Calculated properties

| crystal | space group | system | functional | remark | result |
|---|---|---|---|---|---|
| ordered Mg$_{0.25}$Cd$_{0.25}$Zn$_{0.25}$Hg$_{0.25}$S | I$\bar{4}$ | - | PET-OMAD-S (machine-learned potential) | - | formation enthalpy -0.8 eV per atom |
| hafnium tantalum tungsten silicide HfTa$_{2}$WSi$_{2}$ | Fmm2 | neutral silicon-on-tantalum antisite defect, 36-atom cell | r2SCAN+SOC | - | DOS near E$_{F}$ (about ±0.4 eV) 0.516 states/eV per atom |
| Ti-Rh-Zn compound TiRhZn | P$\bar{3}$m1 | hafnium replacing titanium, 1 in 12 | r2SCAN meta-GGA | - | DOS near E$_{F}$ (about ±0.4 eV) 0.523 states/eV per atom |
| chalcopyrite CuBSe$_{2}$ | - | platinum replacing copper, 1 in 10 | r2SCAN meta-GGA | - | cell length a 5.321 angstrom; c 9.607 angstrom; avg. dopant–NN distance (4 neighbors) 2.450 angstrom; ΔV$_{atom}$/V$_{atom}$ 0.630 % |
| zirconium niobium aluminum carbide ZrNbAlC | P$\bar{6}$m2 | neutral hydrogen at an interstitial site, 32-atom cell, from the pure elements | GGA-PBEsol | - | defect formation energy -0.5 eV |
| calcium palladium antimonide CaPd$_{2}$Sb | Pnma | zirconium replacing calcium, 1 in 8 | SevenNet-l3i5 (machine-learned potential) | - | energy of substitution 0.7 eV |
| Mn5Si3-type Zr$_{5}$Si$_{3}$ | - | bismuth replacing zirconium (8-fold site), 10% Bi | GGA-PBEsol | - | DOS near E$_{F}$ (about ±0.4 eV) 0.656 states/eV per atom |
| barium strontium tantalum oxide Ba$_{2}$SrTaO$_{6}$ | C2/m | (010) face, 12.1 Å film | HISS | - | WF 6.3 eV |
| Co3PtAl4 | R3 | - | HSE06 hybrid DFT | - | total magnetic moment per atom 0.6 μB/atom |
| stannite copper zinc germanium selenide | - | hafnium replacing copper, 1 in 8 | r2SCAN meta-GGA | - | energy of substitution 0.0 eV |
| palladium germanide Pd$_{3}$Ge$_{4}$ | R$\bar{3}$m | (11$\bar{2}$0) face, 3.9 Å film | DFT-LDA | doubtful | DOS near E$_{F}$ (about ±0.2 eV) 0.504 states/eV per atom |
| ordered HgS$_{0.5}$Te$_{0.5}$ | P$\bar{4}$m2 | phosphorus replacing tellurium, 1 in 8 | r2SCAN meta-GGA | - | energy of substitution 1.0 eV |
| Zr$_{8}$PdPt$_{7}$Sn$_{2}$Ge$_{2}$Si$_{4}$ | Cm | - | HSE06 hybrid DFT | - | electron band mass 0.84 m₀ |
| B1 uranium antimonide | - | (110) face, 8.6 Å film | DFT-LDA | - | DOS near E$_{F}$ (about ±0.2 eV) 4.400 states/eV per atom; spin polarization near E$_{F}$ 87.48 %; largest local magnetic moment (spin contribution) 2.433 μB |
| Nb-Co-In compound Nb$_{2}$Co$_{2}$In | P4/mbm | (100) face, 14.0 Å film | MS0 | - | theoretical E$_{g}$ 0.0 eV |
| V₂RuBaO₈ | P-3m1 | - | GGA-PBEsol | - | formation enthalpy -2.2 eV per atom |
| Ti-Ta-Pt compound Ti$_{2}$TaPt$_{3}$ | Imma | manganese replacing titanium (next to 8 Pt, 2 Ta and 2 Ti), 1 in 12 | GGA-PBEsol | - | DOS near E$_{F}$ (about ±0.4 eV) 0.798 states/eV per atom; spin polarization near E$_{F}$ -0.98 %; largest local magnetic moment (spin contribution) 2.549 μB |
| Sr2RuCuO6 | I4/m | - | MACE-MPA-0 (machine-learned potential) | - | isotropic shear modulus μ (Hill approximation) 37.57 GPa; Hill-averaged Young's modulus 101.9 GPa; C11 194.3 GPa; C12 68.82 GPa; C13 104.3 GPa; C33 128.2 GPa |
| ordered Mg$_{2}$IrGe$_{0.5}$Si$_{0.5}$ | P$\bar{6}$m2 | (11$\bar{2}$0) face, 6.3 Å film | PET-OMat-S (machine-learned potential) | - | specific surface energy 1.2 J/m^2 |
| scandium gallium oxide Sc$_{3}$GaO$_{6}$ | R$\bar{3}$ | germanium replacing gallium (site 1 of 2), 1 in 4 | r2SCAN meta-GGA | - | cell length a 8.778 angstrom; c 10.24 angstrom; avg. dopant–NN distance (6 neighbors) 1.913 angstrom; ΔV$_{atom}$/V$_{atom}$ 0.242 % |
| Zr3CuAl3Si2 | P-62m | (10-10) surface, 17.4 Å film | GGA-PBEsol | - | theoretical E$_{g}$ 0.0 eV |
| Mn-Rh-Bi compound MnRhBi$_{3}$ | C2/m | zinc replacing manganese (10-fold site), 1 in 6 | AM05 | - | DOS near E$_{F}$ (about ±0.4 eV) 0.527 states/eV per atom; spin polarization near E$_{F}$ -7.08 %; total spin magnetic moment of the cell 19.73 μB; largest local magnetic moment (spin contribution) 4.060 μB |
| CoMoP2 | P63/mmc | - | HSE06 hybrid DFT | doubtful: it includes the strain energy of another functional's geometry | formation enthalpy -0.6 eV per atom |
| Zn$_{2}$GaPN$_{4}$ | Pmn2$_{1}$ | - | r2SCAN+D3(BJ)-ATM | - | average high-frequency dielectric constant 5.058; static refractive index n(0) averaged over directions 2.249 |